Computed values

PBEsol run on Zr3Ti2TaN6(010) (C2/m, No. 12), slab thickness = 4.7 Å finished: electronic density of states near the Fermi level (within about 0.2 eV) = 0.554 states/eV per atom